r²SCAN+D3(BJ) gives a neutral Sb vacancy (V<sub>Sb</sub>) (site 3 of 3) in triclinic Sb<sub>3</sub>ScSe<sub>4</sub>Te<sub>2</sub> (No. 1) (30-atom cell, from the pure elements) a defect formation energy of 1.85 eV.
PBEsol gives a neutral O vacancy (V<sub>O</sub>) (site 6 of 7) in triclinic Cu<sub>3</sub>Ge<sub>5</sub>K<sub>2</sub>O<sub>14</sub> (No. 2) (48-atom cell, from the pure elements) (remark: doubtful) a defect formation energy of 2.64 eV.
PET-OMat-S (machine-learned potential) predicts that a neutral Nb antisite on the Ru site (Nb<sub>Ru</sub>) in tetragonal Ir<sub>2</sub>NbRu (No. 123) (32-atom cell, from the pure elements) has a defect formation energy of 0.13 eV.
HSE06 predicts that a neutral Ga vacancy (V<sub>Ga</sub>) in orthorhombic Ga<sub>2</sub>SnY<sub>5</sub> (No. 69) (32-atom cell, from the pure elements) (remark: doubtful: it includes the strain energy of another functional's geometry) has a defect formation energy of 2.63 eV.
MACE-MPA-0 (machine-learned potential) gives a neutral Ni vacancy in MoRu2Ni (P4/mmm) (32-atom cell, from the pure elements) a defect formation energy of 2.56 eV.
HSE06 gives a neutral Pd vacancy (V<sub>Pd</sub>) in tetragonal Mg<sub>3</sub>Pd<sub>4</sub>Y (No. 123) (32-atom cell, from the pure elements) (remark: doubtful: it includes the strain energy of another functional's geometry) a defect formation energy of 1.88 eV.
PBEsol gives a neutral As antisite on the Sb site (As<sub>Sb</sub>) (site 2 of 2) in monoclinic AsGa<sub>7</sub>P<sub>4</sub>Sb<sub>2</sub> (No. 8) (28-atom cell, from the pure elements) (remark: doubtful: it relaxed to a cell whose proportions differ from the given one's by over 8%) a defect formation energy of -0.54 eV.
HSE06 predicts that a neutral Bi-on-Sb antisite in Zr6BiSb (Pm-3) (32-atom cell, from the pure elements) (remark: doubtful: it includes the strain energy of another functional's geometry) has a defect formation energy of 0.74 eV.
r²SCAN+D3(BJ)-ATM predicts that a neutral Cd vacancy (V<sub>Cd</sub>) (site 1 of 4) in monoclinic Cd<sub>2</sub>SSe<sub>2</sub>Zn (No. 6) (48-atom cell, from the pure elements) (remark: doubtful: it includes the strain energy of another functional's geometry) has a defect formation energy of 3.77 eV.
HSE06 predicts that a neutral Ti vacancy (V<sub>Ti</sub>) (11-fold site) in hexagonal AlTi<sub>2</sub> (No. 194) (36-atom cell, Al-rich) (remark: doubtful: it includes the strain energy of another functional's geometry) has a defect formation energy of 1.50 eV.
PBEsol gives a neutral La vacancy (V<sub>La</sub>) (7-fold site) in triclinic InLa<sub>3</sub>Sn<sub>3</sub> (No. 2) (28-atom cell, from the pure elements) a defect formation energy of 2.94 eV.
OFR2 predicts that a neutral La vacancy (12-fold site) in La2Zn2Al3 (P21/m) (28-atom cell, from the pure elements) (remark: doubtful: it includes the strain energy of another functional's geometry) has a defect formation energy of 3.97 eV.
HSE06 gives a neutral N antisite on the C site (N<sub>C</sub>) (site 2 of 3) in monoclinic C<sub>4</sub>Hf<sub>8</sub>N<sub>3</sub> (No. 12) (30-atom cell, from the pure elements) (remark: doubtful: it includes the strain energy of another functional's geometry) a defect formation energy of -1.51 eV.
PBEsol predicts that a neutral B antisite on the Mn site (B<sub>Mn</sub>) in hexagonal B<sub>4</sub>MnTa (No. 191) (48-atom cell, from the pure elements) has a defect formation energy of 3.83 eV.
rMS-RPBEl predicts that a neutral Ni vacancy (V<sub>Ni</sub>) in orthorhombic AgF<sub>8</sub>GaNi<sub>2</sub> (No. 65) (24-atom cell, from the pure elements) (remark: doubtful: it includes the strain energy of another functional's geometry) has a defect formation energy of 2.05 eV.
LDA gives a neutral native Nb interstitial (Nb<sub>i</sub>) in tetragonal Ba<sub>3</sub>KNb<sub>4</sub>O<sub>12</sub> (No. 123) (40-atom cell, from the pure elements) (remark: doubtful: it includes the strain energy of another functional's geometry) a defect formation energy of 5.70 eV.
r²SCAN+SOC predicts that a neutral Te vacancy (V<sub>Te</sub>) in hexagonal Sb<sub>2</sub>Sc<sub>3</sub>Te (No. 194) (48-atom cell, from the pure elements) (remark: doubtful: it includes the strain energy of another functional's geometry) has a defect formation energy of 4.31 eV.
r²SCAN+SOC gives a neutral Zr vacancy (V<sub>Zr</sub>) (site 2 of 3) in trigonal CGa<sub>6</sub>Zr<sub>10</sub> (No. 162) (34-atom cell, from the pure elements) (remark: doubtful: it includes the strain energy of another functional's geometry) a defect formation energy of 2.59 eV.
r²SCAN+rVV10 gives a neutral Fe vacancy (V<sub>Fe</sub>) (site 1 of 4) in cubic Fe<sub>15</sub>Ni (No. 221) (32-atom cell, Ni-rich) a defect formation energy of 2.29 eV.
LDA gives a neutral As vacancy (V<sub>As</sub>) (next to 6 Ca and 3 Cu) in trigonal AsCaCu (No. 157) (27-atom cell, from the pure elements) (remark: doubtful: it includes the strain energy of another functional's geometry) a defect formation energy of 3.58 eV.
HSE06 predicts that the neutral H interstitial (H<sub>i</sub>) in rhombohedral C<sub>4</sub>Mo<sub>3</sub>NbTi<sub>4</sub> (No. 160) (24-atom cell, from the pure elements) (remark: doubtful: it includes the strain energy of another functional's geometry) has a defect formation energy of -0.75 eV.
MACE-MPA-0 (machine-learned potential) predicts that a neutral Se vacancy (V<sub>Se</sub>) (site 1 of 2) in tetragonal ordered ZnS<sub>0.25</sub>Se<sub>0.75</sub> (No. 121) (32-atom cell, from the pure elements) has a defect formation energy of 3.49 eV.
HSE06 predicts that a neutral native Hg interstitial (Hg<sub>i</sub>) in monoclinic ordered Mg<sub>0.5</sub>Hg<sub>0.5</sub>Se (No. 11) (32-atom cell, from the pure elements) (remark: doubtful: it includes the strain energy of another functional's geometry) has a defect formation energy of 2.20 eV.
r²SCAN+rVV10 predicts that a neutral Te antisite on the Zr site (Te<sub>Zr</sub>) in trigonal Pt<sub>2</sub>S<sub>2</sub>Te<sub>4</sub>Zr (No. 156) (36-atom cell, from the pure elements) has a defect formation energy of 4.27 eV.
r²SCAN gives a neutral Hg antisite on the Tl site (Hg<sub>Tl</sub>) in tetragonal F<sub>2</sub>HgTl<sub>2</sub> (No. 139) (25-atom cell, from the pure elements) a defect formation energy of 1.81 eV.
HSE06 gives a neutral Se-on-Te antisite in Cd3ZnSe3Te (R3m) (32-atom cell, from the pure elements) a defect formation energy of -0.47 eV.
SCAN+rVV10 predicts that a neutral native Se interstitial (Se<sub>i</sub>) in monoclinic Cr<sub>5</sub>NaSe<sub>8</sub> (No. 12) (28-atom cell, from the pure elements) (remark: doubtful: it includes the strain energy of another functional's geometry) has a defect formation energy of 1.15 eV.
HSE06 gives a neutral Pd vacancy in Zr2PdSb3 (P-4m2) (24-atom cell, from the pure elements) (remark: doubtful: it includes the strain energy of another functional's geometry) a defect formation energy of 1.39 eV.
r²SCAN predicts that a neutral B antisite on the S site (B<sub>S</sub>) (site 3 of 5) in triclinic B<sub>2</sub>S<sub>5</sub>Sr<sub>2</sub> (No. 1) (36-atom cell, from the pure elements) has a defect formation energy of 5.54 eV.
PET-OMAD-S (machine-learned potential) gives a neutral Hf vacancy (V<sub>Hf</sub>) (site 2 of 3) in trigonal Hf<sub>3</sub>S<sub>4</sub>Te<sub>2</sub> (No. 156) (36-atom cell, from the pure elements) (remark: doubtful: it includes the strain energy of another functional's geometry) a defect formation energy of 6.91 eV.
PBEsol predicts that a neutral Au vacancy (V<sub>Au</sub>) (site 3 of 7) in orthorhombic Au<sub>14</sub>CuGe (No. 38) (32-atom cell, from the pure elements) has a defect formation energy of 0.58 eV.
MACE-MPA-0 (machine-learned potential) predicts that a neutral Rh vacancy (Vac<sub>Rh</sub>) in cubic CoRhV<sub>6</sub> (No. 200) (32-atom cell, from the pure elements) has a defect formation energy of 3.54 eV.